Calculated properties

With r²SCAN, we obtain for KLaNb2O6 (space group C2/m, No. 12) an average nearest-neighbor distance at the 5-coordinate Nb site of 2.007 Å.